Calculated properties

Compound  Symmetry  System  Functional  Result
cubic In8 O8 Pt1  Fm-3m, #225  electron carriers  r2SCAN + SOC  thermoelectric power at 300 K and a carrier density of 1e+18 cm⁻³ -238 μV/K; thermoelectric power at 300 K and a carrier density of 1e+19 cm⁻³ -86 μV/K; thermoelectric power at 300 K and a carrier density of 1e+20 cm⁻³ -24 μV/K
hexagonal Rh3 Si2 Y1  P6/mmm, #191  electron carriers  HSE06 + SOC  thermoelectric power at 300 K and a carrier density of 1e+18 cm⁻³ -3 μV/K; thermoelectric power at 300 K and a carrier density of 1e+19 cm⁻³ -3 μV/K; thermoelectric power at 300 K and a carrier density of 1e+20 cm⁻³ -3 μV/K; thermoelectric power at 300 K and a carrier density of 1e+21 cm⁻³ -5 μV/K
wurtz-stannite Li2CdSiS4  -  electron carriers  r2SCAN + SOC  thermoelectric power at 300 K and a carrier density of 1e+18 cm⁻³ -353 μV/K; thermoelectric power at 300 K and a carrier density of 1e+19 cm⁻³ -169 μV/K; thermoelectric power at 300 K and a carrier density of 1e+20 cm⁻³ -50 μV/K
rhombohedral Mo2 O11 Ta2  R-3m, #166  electron carriers  r2SCAN + SOC  thermoelectric power at 300 K and a carrier density of 1e+18 cm⁻³ -467 μV/K; thermoelectric power at 300 K and a carrier density of 1e+19 cm⁻³ -273 μV/K; thermoelectric power at 300 K and a carrier density of 1e+20 cm⁻³ -110 μV/K; thermoelectric power at 300 K and a carrier density of 1e+21 cm⁻³ -39 μV/K
monoclinic H3 O8 P1 Rb2 Se1  Pc, #7  electron carriers  HSE06 + SOC  thermoelectric power at 300 K and a carrier density of 1e+18 cm⁻³ -430 μV/K; thermoelectric power at 300 K and a carrier density of 1e+19 cm⁻³ -237 μV/K; thermoelectric power at 300 K and a carrier density of 1e+20 cm⁻³ -82 μV/K; thermoelectric power at 300 K and a carrier density of 1e+21 cm⁻³ -18 μV/K
rhombohedral Sb4 Te3  R-3m, #166  hole transport  HSE06 + SOC  thermoelectric power at 300 K and a carrier density of 1e+18 cm⁻³ 214 μV/K; thermoelectric power at 300 K and a carrier density of 1e+19 cm⁻³ 169 μV/K; thermoelectric power at 300 K and a carrier density of 1e+20 cm⁻³ 61 μV/K; thermoelectric power at 300 K and a carrier density of 1e+21 cm⁻³ 6 μV/K
trigonal O2 S1 Sc2  P-3m1, #164  electron carriers  r2SCAN + SOC  thermoelectric power at 300 K and a carrier density of 1e+18 cm⁻³ -530 μV/K; thermoelectric power at 300 K and a carrier density of 1e+19 cm⁻³ -333 μV/K; thermoelectric power at 300 K and a carrier density of 1e+20 cm⁻³ -152 μV/K; thermoelectric power at 300 K and a carrier density of 1e+21 cm⁻³ -41 μV/K
Li2SrTa2O7  I4/mmm  electrons  HSE06 + SOC  thermoelectric power at 300 K and a carrier density of 1e+18 cm⁻³ -480 μV/K; thermoelectric power at 300 K and a carrier density of 1e+19 cm⁻³ -283 μV/K; thermoelectric power at 300 K and a carrier density of 1e+20 cm⁻³ -102 μV/K; thermoelectric power at 300 K and a carrier density of 1e+21 cm⁻³ -20 μV/K